Simulation summary

Calculations on solid Fe(C13H9)(C5H5) (C13H9 has SMILES c1ccc2c(c1)cc1cccc[c-]12) (molecular crystal, space group Cmc21, 2 formula units per primitive cell) with rev-vdW-DF2 (remark: this method missed its lab check on differences between like compounds; probably too high, as the crystal has no thermal expansion or disorder; a very soft mode may overstate the entropy and pressure) yield an entropy change on sublimation at 298 K and 1 bar of 212 J/(mol K).

Calculations on an O atom (bonded to 2 Ga and 1 Zn; 2.80 Å from the defect) at an O vacancy holding one H (charge +1; as H on metal; the missing O was bonded to 2 Ga and 2 Zn; nearest metals Ga at 1.8 Å, Ga at 1.9 Å, Zn at 2.5 Å, Zn at 2.7 Å and Zn at 3.3 Å) in amorphous InGaZnO_x (In/Ga/Zn molar ratio 1/1/4) with LAK on r2SCAN geometries (remark: such values missed their lab check; a learned potential made the glass; includes a lasting rearrangement of the glass) yield a C_Q(¹⁷O) of 5.38 MHz.